{"compound": "Hf2Pt2S3Se5", "space_group": "Cm", "system": "sheet, 2 layers", "method": "HSE06+D3", "remark": "doubtful", "electron affinity (EA) [eV]": 4.7}
{"compound": "ordered In0.5Al0.5Cl3", "space_group": "No. 5", "system": "isolated sheet, number of layers: 1", "method": "r2SCAN+D3(BJ)", "electron affinity (EA) [eV]": 3.7}
{"compound": "GaAl3N3As(11-20)", "space_group": "No. 156", "system": "film 4.9 angstroms in thickness", "method": "v2-sregTM", "electron affinity (EA) [eV]": 4.0}
{"compound": "Cs2PoAt6", "space_group": "Fm-3m", "system": "(111) surface, 6.9 Å film", "method": "HSE06", "electron affinity (EA) [eV]": 3.9}
{"compound": "ZrSnSe4", "space_group": "No. 11", "system": "isolated sheet, 2 layers thick", "method": "TASK", "electron affinity (EA) [eV]": 4.9}
{"compound": "WTiO4", "space_group": "Pmc21", "system": "(110) surface, 7.2 Å film", "method": "LDA", "electron affinity (EA) [eV]": 4.9}
{"compound": "chalcopyrite BeGeAs2(1 1 0)", "system": "film 15.3 angstroms in thickness", "method": "r2SCAN", "electron affinity (EA) [eV]": 4.7}
{"compound": "Pb4S2SeTe", "space_group": "C2/m", "system": "(100) surface, 21.1 Å film", "method": "r2SCAN", "electron affinity (EA) [eV]": 4.3}
{"compound": "PbCuF4", "space_group": "C2/m", "system": "(010) surface, 11.5 Å film", "method": "HSE06", "remark": "doubtful: the cells may differ in a second way, such as a distortion that only some of them made, so their differences needn't come from the stated change", "electron affinity (EA) [eV]": 4.8}
{"compound": "Cd3HgZnS5", "space_group": "R3m", "system": "(11-20) surface, 4.1 Å film", "method": "SOGGA", "electron affinity (EA) [eV]": 3.9}
{"compound": "MgAgCl3(10-10)", "space_group": "No. 162", "system": "film 5.7 angstroms in thickness", "method": "LDA", "electron affinity (EA) [eV]": 4.1}
{"compound": "Mg2CdZnTe4", "space_group": "R3m", "system": "(11-20) surface, 4.5 Å film", "method": "HISS", "electron affinity (EA) [eV]": 2.9}
{"compound": "Sr2YSbO6", "space_group": "R-3", "system": "(11-20) surface, 8.8 Å film", "method": "PBEsol", "electron affinity (EA) [eV]": 3.4}
{"compound": "AsP3", "system": "isolated sheet", "method": "PBEsol+D3(BJ)", "remark": "doubtful", "electron affinity (EA) [eV]": 4.1}
{"compound": "NaLiTe", "space_group": "Pnma", "system": "(001) surface, 8.3 Å film", "method": "vdW-DF2", "electron affinity (EA) [eV]": 1.9}
{"compound": "NiV2O6", "space_group": "C2/c", "system": "(001) surface, 5.3 Å film", "method": "PBEsol", "electron affinity (EA) [eV]": 6.9}
{"compound": "MgBe2Zn2S5", "space_group": "R3m", "system": "(11-20) surface, 7.3 Å film", "method": "PBEsol", "electron affinity (EA) [eV]": 3.2}
{"compound": "ordered InP0.5Sb0.5(1 1 0)", "space_group": "No. 122", "system": "film 8.8 angstroms in thickness", "method": "r2SCAN+D3(BJ)", "electron affinity (EA) [eV]": 3.8}
{"compound": "ordered In0.8Al0.2N(0 1 0)", "space_group": "No. 8", "system": "film 3.4 angstroms in thickness", "method": "HSE06", "remark": "doubtful: the cells may differ in a second way, such as a distortion that only some of them made, so their differences needn't come from the stated change", "electron affinity (EA) [eV]": 3.6}
{"compound": "strontium carbonate(1 1 0)", "space_group": "No. 40", "system": "film 10.7 angstroms in thickness", "method": "r2SCAN", "electron affinity (EA) [eV]": 0.9}
{"compound": "AgSnCl3(10-10)", "space_group": "No. 148", "system": "film 4.1 angstroms in thickness", "method": "r2SCAN+rVV10", "electron affinity (EA) [eV]": 2.9}
{"compound": "Hf3SSe2Te3", "system": "isolated sheet", "method": "HSE12", "electron affinity (EA) [eV]": 4.5}
{"compound": "IrSiTe(1 0 0)", "space_group": "No. 14", "system": "film 17.3 angstroms in thickness", "method": "HSEsol", "electron affinity (EA) [eV]": 4.6}
{"compound": "CsInBr3(1 1 0)", "space_group": "No. 225", "system": "film 8.0 angstroms in thickness", "method": "PBEsol", "electron affinity (EA) [eV]": 4.0}
{"compound": "Y2CI2", "space_group": "No. 166", "system": "isolated sheet, 2 layers thick", "method": "vdW-DF2", "electron affinity (EA) [eV]": 4.8}
{"compound": "ordered HfS1.5Se0.5", "space_group": "No. 6", "system": "isolated sheet, 2 layers thick", "method": "GAM", "remark": "doubtful", "electron affinity (EA) [eV]": 4.9}
{"compound": "ordered CdS0.75Te0.25(11-20)", "space_group": "No. 160", "system": "film 6.3 angstroms in thickness", "method": "r2SCAN", "electron affinity (EA) [eV]": 3.9}
{"compound": "Ba4Bi2S", "space_group": "C2/m", "system": "(100) surface, 12.3 Å film", "method": "PBEsol", "electron affinity (EA) [eV]": 2.1}
{"compound": "IrPTe(0 0 1)", "space_group": "No. 198", "system": "film 15.1 angstroms in thickness", "method": "HISS", "electron affinity (EA) [eV]": 4.4}
{"compound": "copper aluminum ditelluride", "system": "isolated sheet", "method": "r2SCAN+D3(BJ)", "electron affinity (EA) [eV]": 3.2}
{"compound": "KZnSb(11-20)", "space_group": "No. 187", "system": "film 9.0 angstroms in thickness", "method": "optPBE-vdW", "electron affinity (EA) [eV]": 3.0}
{"compound": "ScCuSSe(1 0 0)", "space_group": "No. 12", "system": "film 18.6 angstroms in thickness", "method": "LDA", "electron affinity (EA) [eV]": 4.2}